Simulation summary

the Ti(0001)/w-Al0.86B0.14N(0001)/Ti(0001) junction in short circuit (8-cation-layer film, minority cations ordered in zigzag chains, hcp-Ti electrodes strained to the film lattice, monodomain) was studied in PBEsol with a finer k-mesh on r²SCAN+rVV10 geometries (remark: the same calculation in HSE06 missed its lab check; an electrode reconstructed; an interface reacted), where its Φ_n (P pointing away from the interface) equals 1.27 eV, its electron Schottky barrier height with polarization pointing toward the interface equals 1.29 eV, its hole Schottky barrier height with polarization pointing away from the interface equals 2.78 eV and its hole Schottky barrier height with polarization pointing toward the interface equals 2.76 eV. Within r²SCAN with semicore states, an O atom (bonded to 1 In and 3 Zn at 1.95 to 2.29 Å) in amorphous In-Ga-Zn oxide (In:Ga:Zn = 1:1:4) (defect-free, quenched sample 5) (remark: such values missed their lab check; a learned potential made the glass) is found to have a C_Q(¹⁷O) of -2.68 MHz. The reaction In-O + NH3 → In-NH2 + H-O of one molecule with one In-O bond in amorphous-phase InGaZnO4 (bond length 2.13 Å (representative site), attacked In bonded to 5 O, leaving O bonded to 1 Ga, 2 Zn and 1 In, angles to the bond 110°, 114° and 116°) was studied in r²SCAN+rVV10 (remark: this method missed its lab check on reaction energies; a learned potential made the glass; other bonds change too; the search is unsure in glasses with a metal), where its energy of the product minus that of the free molecule plus the empty glass equals 1.50 eV. A surface Zn atom (bonded to 3 O, and to Cl of the adsorbate; 0.1 Å below the adsorbate-free surface's top heavy atom; one of 2 alike) beside intact adsorbed HfCl4 on bare wurtzite ZnO(10-10) (coverage 0.75 per nm²) was studied in PBEsol ΔSCF on r²SCAN+rVV10 geometries (remark: its lab check passed, but had no case like this; its calibration, in a metal, may not carry over), where its Zn 2p3/2 BE (vs. E_vac of the adsorbate-free surface, one-point calibration to experiment) equals 1026.98 eV. Si3N4 [P31c] (α-Si3N4 prototype, [11-20] shear on (0001), all other stresses held at zero) was studied in r2SCAN meta-GGA (remark: this method missed its lab check; the indices depend on the axes' setting, which may be turned 180° about c from the usual one), where its ideal shear strength (first maximum of the true stress) equals 46.6 GPa and its ratio of ideal shear strength to shear modulus equals 0.342. the aqueous conversion of [Cu(C5H10NO2S)(H2O)3]⁺ (octahedral, doublet, ligand bound by 1 amine N, 1 carboxyl O and 1 thioether S) to [Cu(C5H10NO2S)(H2O)2]⁺ (square pyramidal, doublet, ligand bound by 1 amine N, 1 carboxyl O and 1 thioether S) (balanced by liquid water; ligand, in any protonation state: L-methioninate) was studied in r²SCAN-D4/SMD//B3LYP-D4 with no outer waters (remark: not checked against measurements), where its change in standard Gibbs free energy at 25 °C equals -2.2 kJ/mol. An In atom (bonded to 5 O and 1 H; to 5 O without the defect; 2.18 Å from the defect) at an O vacancy holding one H (charge -1; as H on metal; the missing O was bonded to 2 In and 1 Ga; nearest metals In at 1.8 Å, In at 1.8 Å, Ga at 2.1 Å, In at 3.1 Å and Ga at 3.2 Å) in amorphous In-Ga-Zn oxide (In:Ga:Zn = 4:2:3) was studied in r2SCAN meta-GGA (remark: such values missed their lab check, which had only other elements; a learned potential made the glass; it may ionize in a larger cell; metals trap two of the electrons, and in HSE06 such forms are almost never as stable as charge +1), where its nuclear quadrupole interaction constant C_Q(¹¹⁵In) equals 163 MHz and its η_Q equals 0.37. A lanthanum–magnesium defect pair (LaAl–MgAl) in α-Al2O3 (ground-state structure at each charge state q) was studied in DD-r²SCAN (remark: not checked against measurements), where its (0/−) defect level above the top of the valence band equals 2.46 eV, its ∂(ε(0/-1) − E_VBM)/∂P equals 3 meV/GPa and its pressure coefficient of the energy separation from the (0/-1) level up to the CBM equals 47 meV/GPa. interphase-boundary diffusion of Si along coincidence-matched Ru(0001)/N-terminated TiN(111) (16:13 coincidence cell, rotation angle 13.9°, TiN strained by 0.3% and 0.3%) was studied in RPBE (remark: the same calculation in r2SCAN missed its lab check; an idealized interface), where its energy change on segregation from the lowest-energy site in bulk Ru (negative if energetically favourable) equals -0.54 eV. Within PBEsol on r²SCAN geometries, Mn migration by the interstitial mechanism in Nb2N [P-31m] (remark: not checked against measurements) is found to have a migration barrier within the (001) plane of 0.71 eV, an upper bound on the 3D migration barrier of 1.25 eV, a dissolution energy of Mn at the rate-limiting saddle point (reference: bulk manganese) of 5.24 eV, a relative energy of the true interstitial configuration, referenced to the most stable configuration with the atom on a host site of 0.07 eV and an interstitial migration energy E_m along a path that never takes a substitutional site of 0.64 eV. Within r²SCAN molecular dynamics, a recoiling Hf atom in HfO2 (monoclinic baddeleyite structure, axes a < b < c, β = 99°, bonded to 7 O, 192-atom cell at 0 K, kicked about 3° off [001], 31° from pointing at a bonded neighbour, on a line that passes 1.1 Å from the O atom 1.8 Å ahead) is found to have a peak kinetic energy of the most energetic secondary recoil for a primary recoil of 11.9 eV of 1.0 eV, a peak kinetic energy of the most energetic secondary recoil for a primary recoil of 14.3 eV of 1.1 eV, a peak kinetic energy of the most energetic secondary recoil for a primary recoil of 17.2 eV of 1.3 eV, a peak kinetic energy of the most energetic secondary recoil for a primary recoil of 20.6 eV of 1.7 eV, a peak kinetic energy of the most energetic secondary recoil for a primary recoil of 24.8 eV of 2.1 eV and a peak kinetic energy of the most energetic secondary recoil for a primary recoil of 29.7 eV of 2.6 eV. the gas-phase protolysis Nb((CH3)3CN)(N(CH3)2)3 + (CH3)3CNH2 → Nb((CH3)3CNH)((CH3)3CN)(N(CH3)2)2 + HN(CH3)2 was studied in ωB97X-D3(BJ), where its entropy of reaction at 298 K and 1 bar equals -1.3 J/(mol K) and its change in zero-point energy on reaction equals -0.4 kJ/mol. an La atom inserted into amorphous Na2Si2O5 (q = +1, midgap Fermi level, mean over the most stable site in each supercell) was studied in r2SCAN meta-GGA (remark: not checked against measurements; a learned potential made the glass), where its solution energy with respect to elemental bulk La equals -2.72 eV and its E_sol vs. isolated La atom equals -6.65 eV. Ar trapped at a vacancy of Ni in Ni3Si [Pm-3m] (Ar next to 11 Ni and 1 Si, one Si atom moved from its own site to a site of Ni) was studied in r2SCAN meta-GGA, where its Bader charge on Ar equals -0.19 e and its Bader atomic volume of argon equals 13.0 Å3. Within HSE06-D3(BJ)//r²SCAN+rVV10 with a ωB97M-V cluster correction, the etch step (*Si)(*SiH)2Si• + PF5(g) → (*Si)(*SiH)2SiF + PF4(g) (the dangling bond taking F from PF5) on hydrogen-terminated silicon (110) with one Si-H bond per top-layer atom (simulation cell of 1.25 nm²) (remark: r2SCAN+rVV10 missed its lab check on barriers; semilocal DFT tends to lower or remove radicals' barriers) is found to have an energy barrier from the adsorbed reactants to the transition state of 0.56 eV, a TS energy relative to isolated reactants of 0.47 eV, a transition-state energy relative to the adsorbed products of 0.95 eV and an effective activation energy E_a,eff (largest rise from any state to any subsequent state, desorption included) of 0.56 eV. Si–O bond cleavage in water of the SiON model cluster Si(NH2)2(OH)–OSiH3 by HF2⁻ accompanied by NH4⁺ (3 additional explicit water molecules, 1 M preassociated etchant, associative pathway) was studied in ωB97M-V/SMD//B3LYP-D4 (remark: this method missed its lab check), where its electronic energy of adduct INT3 minus the sum of the electronic energies of the isolated reactants equals -152.9 kJ/mol, its E_elec rel. to isolated reactants (TS4, Si-O breaking) equals -67.9 kJ/mol and its relative electronic energy of the product complex (separated reactants set to zero) equals -78.8 kJ/mol.